Formula  Symmetry  System  Method  Result
Ge  Fd-3m  ordered alloy with P on 1 of 16 Ge sites, neutral Ge15P cell of symmetry R3m, in tension along [111], other stresses relaxed  r2SCAN  true tensile stress (at 1% tensile strain) 0.94 GPa; true tensile stress (at 2.5% tensile strain) 2.60 GPa; true tensile stress (at 5% tensile strain) 5.11 GPa; true tensile stress (at 7.5% tensile strain) 7.43 GPa; true tensile stress (at 10% tensile strain) 9.43 GPa; true tensile stress (at 12.5% tensile strain) 11.0 GPa
Ru  P6_3/mmc, hexagonal  ordered substitutional alloy with Re occupying 1/16 of the Ru sites, neutral Ru15Re cell of symmetry P-6m2, in tension along [0001], other stresses relaxed  r2SCAN  true tensile stress (at 1% tensile strain) 5.81 GPa; true tensile stress (at 2.5% tensile strain) 14.0 GPa; true tensile stress (at 5% tensile strain) 26.3 GPa; true tensile stress (at 7.5% tensile strain) 36.7 GPa; true tensile stress (at 8.8% tensile strain) 41.0 GPa; true tensile stress (at 10% tensile strain) 44.8 GPa